[r²SCAN] Ru (space group #225), in uniaxial strain normal to (111), lateral lattice held (remark: run without spin, though a magnetic state lies lower at the highest stress; past the first instability in r2SCAN): lowest phonon frequency at 6% tensile strain (small-supercell wavevectors, translational modes excluded, negative if imaginary) = -2.47 THz, lowest phonon frequency at 9% tensile strain (small-supercell wavevectors, translational modes excluded, negative if imaginary) = -3.93 THz, lowest phonon frequency at 15% tensile strain (small-supercell wavevectors, translational modes excluded, negative if imaginary) = -5.25 THz